Calculations on the band of the rock of CH3 bonded to Si (the highest in wavenumber of 3 such; 3 modes per cell) at the reacting site before the step SiMe3* → SiMe2* + Me* (earlier: SiMe3(NMe2) dissociates at its bond to NMe2) on adsorbate-free Al(111) (cell area 1.1 nm²) with r²SCAN+rVV10 (remark: not checked against measurements) yield an infrared intensity per cell for polarization perpendicular to the surface of 82 km/mol.

With rev-vdW-DF2//r²SCAN+rVV10, we obtain for the reaction O-AlMeCl* + O → O-AlCl(CH2)* + OH (hydrogen abstraction by a radical; following O-H* + AlMe2Cl → O-AlMeCl* + CH4; the grafted Al is bonded to one O and two OH of the surface) on hydroxylated α-Al2O3(0001) slab carrying 15.3 bridging OH groups per square nanometre (1.37 nm² supercell) (remark: not checked against measurements) an overall reaction energy ΔE (isolated reactants → isolated products) of -0.31 eV, an E(adsorbed products before desorption) − E(separated reactants) of -1.20 eV and a desorption energy of the gas-phase product of 0.89 eV.

With r2SCAN, we obtain for an O atom (bonded to 3 In and 1 Ga; 3.31 Å from the defect) at interstitial H (charge -1; as H on metal; nearest metals Ga at 1.7 Å, In at 1.9 Å, In at 2.9 Å, In at 3.2 Å and Ga at 3.6 Å) in amorphous In-Ga oxide (In:Ga = 2:1) (remark: such values missed their lab check; a learned potential made the glass; usually not the lowest form at this charge; the sign means little, as η is near 1) a ¹⁷O quadrupole coupling constant (C_Q) of -1.95 MHz and a quadrupolar asymmetry parameter η_Q of 0.94.

With r²SCAN-D4/SMD//B3LYP-D4, we obtain for the Si-Si oxidation step for Si in NH3/H2O2/H2O solution (cluster model: Si(SiH3)3-SiH3) (stepwise oxidation by 1 molar preassociated etchant with 3 added explicit waters) (remark: this method missed its lab check; the change with temperature is unreliable) a log10(k_Eyring/s⁻¹) per bond at 80 °C with 1 mol/L pre-associated etchant of 2.4.

With r²SCAN+rVV10, we obtain for nickel at an interstitial site in cristobalite-like GeSe2 in #122 (remark: a lower state may be missing) a m_loc(Ni), q = -1, PAW-sphere projection of 0.31 μ_B.

Calculations on tetragonal P42/nmc ZrO2 with Sr and Nb substituting 6.25% and 12.5% of the cations, respectively (stress-free, Zr26Nb4Sr2O64 SQS supercell, one configuration) with HSE06 (remark: the same calculation in r2SCAN+rVV10 missed its lab check; the tetragonal cell is distorted, and is tetragonal only on average; linear only in small fields) yield a one third of the trace of the static dielectric tensor at fixed strain of 35.8, an ε_min^S (static, smallest principal value) of 19.6, an intermediate principal clamped static permittivity ε^S of 36.4 and a highest principal component of the static clamped-strain permittivity of 51.4.

Calculations on a single Sb adatom at a close-packed step on the Ni(100) surface with r²SCAN+rVV10 (remark: this method missed its lab check on barriers) yield a hop barrier on the terrace at the top of the step of 0.812 eV, an E_a for hopping along the step foot of 0.475 eV, a descent saddle-point energy for the hop mechanism, relative to the upper-edge adsorption site of 1.300 eV, an Ehrlich–Schwöbel barrier via hopping (saddle-point energy at the step minus that on the terrace) of 0.634 eV, an exchange barrier for interlayer transport down the step, measured from the upper-edge site of 0.984 eV and an Ehrlich–Schwoebel barrier for exchange (step-descent saddle energy minus terrace saddle energy) of 0.319 eV.

With HISS, we obtain for lanthanum replacing zirconium in monoclinic ZrO2 in #14 (spin-polarized, total moment 1 μB at charge state 0 and 0 μB at charge state -1) (remark: the same atoms are lower as another defect; such values missed their lab check) a vertical emission energy for radiative electron capture at charge state 0 of 3.19 eV.

With HISS, we obtain for C on O's site with added H near the interface of amorphous Al2O3 on amorphous InGa3Zn2O8 (1.0 Å into the amorphous InGa3Zn2O8 from interface 1) (remark: one site in one model; a metastable level in HSE06; the glass itself may hold the carrier; the passivant doesn't stay bonded at the defect; a nearby site is lower; a lower state of another sort isn't counted; includes a wider rearrangement of the stack; an unsure charge correction; the same calculation in HSE06 missed its lab check) a thermodynamic transition level ε(+4/+3) relative to the valence band maximum of amorphous InGa3Zn2O8 of 3.02 eV.

Calculations on a Ga atom (bonded to 4 O at 1.82 to 1.88 Å) (the 3rd highest in coupling of 3 such) in amorphous In-Ga-Zn-O (In:Ga:Zn = 1:4:1) (quenched, defect-free, sample ID 3) with LAK on r²SCAN geometries (remark: such values missed their lab check; a learned potential made the glass) yield a C_Q (e²qQ/h) of ⁷¹Ga of 11.8 MHz.

With ωB97X-D3(BJ), we obtain for the gas-phase ligand exchange Rh(EtCp)(chd) + Al(CH3)3 → Rh(CH3)(chd) + Al(EtCp)(CH3)2 (chd: 1,3-cyclohexadiene) a distance between the Rh and C atoms of the reacting bond in the first reactant of 2.21 Å, a Mayer's bond order for the reacting rhodium-carbon bond in the first-listed reactant of 1.84, a net charge on the Rh atom in reactant 1 by Hirshfeld partitioning of 0.33 e, an Al–C bond length (reacting bond, second reactant) of 1.96 Å, a Mayer bond order of the reacting Al-C bond in the second reactant of 1.05 and a net atomic charge of Al in the second reactant from Hirshfeld analysis of 0.59 e.

With PBEsol on HSE06 geometries, we obtain for a complex of scandium replacing silicon and phosphorus replacing silicon in 4H-SiC in #186 (4H polytype, charge +1, spin 1/2, on the quasi-cubic site of Si and the quasi-cubic site of Si, about C1 symmetry, nucleus: Si with 4 C at 1.86 to 1.88 Å, 1.86 Å from the atom with the most spin) (remark: the isotropic part lacks core polarization) a ²⁹Si a_iso of 14.2 MHz and a ²⁹Si anisotropic hyperfine parameter b (with A∥ = a + 2b) of -1.28 MHz.

Calculations on the etch reaction CaF2(s) + H2(g) → CaHF(g) + HF(g) of bulk CaF2 in Fm-3m with RPBE//r²SCAN+rVV10 (remark: only r2SCAN+rVV10 has a lab check's verdict) yield an overall reaction energy per removed atom of 5.35 eV.

Calculations on Si substituting for Ga at the P core of a 90° Shockley partial in cubic GaP in #216 (Burgers vector 1/6⟨112⟩, line along ⟨110⟩, glide plane (111), core structure: glide set, with the double-period reconstruction, one defect per 15.4 Å of line) with HSE06 on r²SCAN geometries (remark: the same calculation in r2SCAN missed its lab check in Si; includes the potential of a charged line, which depends on the cell) yield a defect–dislocation interaction energy, attraction counted as positive, Fermi energy 0.52 eV above the valence band edge of 0.06 eV and a defect–dislocation interaction energy, attraction counted as positive, Fermi energy 1.48 eV above the valence band edge of 1.10 eV.

Calculations on an O atom (bonded to 2 Si at 1.62 Å with an angle of 128°; 3.1 Å from the defect's centre; 2.1 Å into the amorphous SiO2 from the interface) at an N dangling bond (backed by two Si) with O in place of the N (charge 0; 0.1 Å into the amorphous SiO2 from the interface) in a stack of nitrided SiO2 on (110) silicon with HSE06 (remark: one small model of the interface) yield an IAO partial charge on O in the ground state of -0.92 e.

Calculations on a shorted capacitor of wurtzite Al0.67Sc0.33N (0001) between Ti-ended TiN(111) electrodes (8 cation planes thick, ordered alloy with zigzag chains of the rarer cation, rock-salt TiN strained to fit the film, abrupt single-domain model, polarized from bottom to top, with one added N atom in the layer of cation plane 2 from the bottom, one per 55 Å², neutral cell, planes counted from the interface that the polarization points away from) with r²SCAN+rVV10 (remark: not checked against measurements; the electrode is strained by up to 5.6%) yield a layer-averaged cation Bader charge (cation layer 7) of 2.22 e and a layer-averaged cation Bader charge (cation layer 8) of 1.76 e.

With RPBE on rescaled r²SCAN geometries, we obtain for a free-standing 0.81 nm diameter [100] nanowire of IrSi in Pnma (20 atoms per repeat, as Ir10Si10, 300 K, current along the wire) (remark: not checked against measurements; partly reconstructed from the ideal cut) a G_ball (ΔE_F = -0.2 eV) of 1.53 G₀, a G_ball (ΔE_F = -0.1 eV) of 1.42 G₀, a G_ball (ΔE_F = +0.1 eV) of 1.18 G₀ and a G_ball (ΔE_F = +0.2 eV) of 1.07 G₀.

With binary-encounter-Bethe (BEB) theory on G0W0 levels//ωB97X-D3(BJ), we obtain for gaseous Pt(C2Me2)(CO)2 (name: (2-butyne)dicarbonylplatinum) (remark: not checked against measurements) a maximum of the total ionization cross section σ_ion(E) for electron collisions of 23.5 Å² and an electron impact energy at maximum σ_ion of 77 eV.

With r²SCAN+rVV10, we obtain for palladium replacing germanium in triclinic ordered GeSe0.75S0.25 in #2 (ordered alloy, Wyckoff position 2i with 1 S and 2 Se neighbors at an average distance of 2.53 Å) a Bader charge of the Pd atom in charge state 0 of 0.11 e, a Bader charge of the Pd atom in charge state -1 of 0.06 e and a Bader charge of the Pd atom in charge state -2 of -0.06 e.

With HSE06 on r²SCAN+rVV10 geometries, we obtain for polar o-HfO2 with 3.12% of the cations replaced by Be and 1.56% of the O sites left vacant as compensation ((001) film, +2% biaxial strain, Hf31BeO63 SQS cell, homogeneous polarization switching with polar and spacer layers interchanged) a calculated VBM–CBM gap (at the transition state) of 5.6 eV.

Calculations on gaseous Rh(C2H4)2 (name: bis(ethylene)rhodium) with B2GP-PLYP-D3(BJ)//ωB97X-D3(BJ) (remark: not checked against measurements; this method's vertical and adiabatic electronic energies are in an impossible order, so at least one is poor) yield an E(neutral) − E(anion) with both at the neutral equilibrium geometry of 1.38 eV and an adiabatic EA of 1.31 eV.

With r²SCAN on HSE06 geometries, we obtain for a complex of a silicon vacancy and fluorine replacing oxygen in tetragonal ZrSiO4 in #141 (charge 0, spin 1/2, about Cs symmetry, nucleus: Si with 4 O at 1.62 to 1.64 Å, 4.33 Å from the atom with the most spin, mean of 2 alike) a Voronoi atomic spin population ρ of 0.000 electrons.

With harmonic transition-state theory on rev-vdW-DF2, we obtain for the reaction Cu(CH3)* + H* → Cu* + CH4* on Al/Cu-terminated θ-CuAl2(101) (remark: this method missed its lab check on barriers) a log10 of the forward rate constant in s⁻¹ at 200 °C, per site at unit coverages of 1.5, a log10 of the forward rate constant in s⁻¹ at 300 °C, per site at unit coverages of 3.7, a log10 of the forward rate constant in s⁻¹ at 400 °C, per site at unit coverages of 5.2 and a log10(k_rev/s⁻¹) at 300 °C, per site at unit coverages of -1.7.

Calculations on the reactant adduct in the vapor-phase protolysis step Pt(CH3O)F5 + CH3OH → Pt(CH3O)2F4 + HF (triplet spin state) with PBE0-D3(BJ)//ωB97X-D3(BJ) (remark: not checked against measurements; a species has a lower, rearranged form; strong spin-orbit coupling is left out) yield an enthalpy at 298 K with respect to the infinitely separated reactants of -104.7 kJ/mol.

With LDA, we obtain for AlN in the flat-layer P6_3/mmc-type hexagonal structure (planarity imposed), with Mg on 25% and Sn on 25% of cation sites (stress-free, Al24Mg12Sn12N48 SQS supercell, one configuration) (remark: not checked against measurements) a lattice constant a of 3.442 Å and a unit-cell parameter c of 4.357 Å.

Calculations on gaseous NbF2Cl (name: chlorodifluoroniobium) with binary-encounter-Bethe (BEB) theory on G0W0 levels//ωB97X-D3(BJ) (remark: not checked against measurements) yield a maximum of the total ionization cross section σ_ion(E) for electron collisions of 10.4 Å² and an electron impact energy at maximum σ_ion of 84 eV.

With HSE06 on r²SCAN geometries, we obtain for an O atom (bonded to 1 Ga and 2 Zn; 3.23 Å from the defect) at an O vacancy (charge +2; the missing O was bonded to 2 Ga and 2 Zn; nearest metals Ga at 1.7 Å, Zn at 2.1 Å, Ga at 2.5 Å, Zn at 2.7 Å and Ga at 3.1 Å) in a-InGaZnO4 at a low density of 4.75 g/cm³ (remark: such values missed their lab check; a learned potential made the glass; includes a lasting rearrangement of the glass) a ¹⁷O quadrupole coupling constant (C_Q) of 5.46 MHz.

With ωB97X-D3(BJ), we obtain for gaseous LaEt2(NH2)⁺ (doublet, cation of: amidodiethyllanthanum) a highest Hirshfeld spin population on one ethyl ligand of 0.87 and a Hirshfeld spin population of the amido group of 0.01.

With optB88-vdW//rev-vdW-DF2, we obtain for MoOCl3 adsorbed on the Mo(110) surface precovered with 3.6 × 10^14 C2H5/cm² (surface cell area 1.12 nm²) (remark: the same calculation in rev-vdW-DF2 missed its lab check on clean surfaces; it may split as it lands; an adsorbed state may be short-lived) a shift in adsorption energy vs. the clean surface (positive if weaker) of 0.75 eV.

Calculations on N on As's site next to a vacancy of Ga in zinc-blende GaAs in F-43m (charge -3, C3v symmetry, local vibrational mode: the 2nd highest of 2) with r2SCAN yield an ω_harm of 307 cm^-1, a vibrational wavenumber in the harmonic approximation using a cell with 64 sites and a single k point of 307 cm^-1 and a ν̃_harm (¹⁴N → ¹⁵N at the defect's N) of 303 cm^-1.

Calculations on an ordered monolayer of the carboxylic acid C7H5F9O2 (R-COOH → RCOO* + ½ H2, R = 1H,1H,2H,2H-perfluorohexyl) on bare Ir(111) substrate (areal density 2.24 nm⁻², 1-molecule supercell) with r²SCAN+rVV10 on rev-vdW-DF2 geometries (remark: not checked against measurements; a thicker slab probably binds a little more strongly) yield a reaction energy per molecule relative to the uncoated surface and gas-phase molecules (negative = favorable) of -1.39 eV.

With rev-vdW-DF2, we obtain for the band of the Si-N stretch of NH2 bonded to Si (one mode per cell) at the reacting site after the step NH3(g) → NH2* + H* (at two bonded surface atoms (bare Si and bare Si)) on otherwise hydrogen-terminated Si(110) surface (cell area 1.3 nm²) (remark: the product may have lower forms) a harmonic vibrational wavenumber ν̃ of 796 cm^-1.